Calculations on cubic Ta2CrRu (Fm-3m) with DFT (PBEsol) yield an energy of formation of -0.26 eV/atom.
Calculations on orthorhombic VClBr3 (Pmn2_1) with DFT-LDA yield an energy of formation of -1.15 eV/atom.
With PET-OMat-S (machine-learned potential), we obtain for Cs2SrCl4 (I4/mmm) (remark: without LO-TO splitting) a top optical phonon of 235 cm-1.
Calculations on triclinic InAsSSe3 (P1) with DFT (PBEsol) (remark: doubtful) yield a static permittivity of 17.6.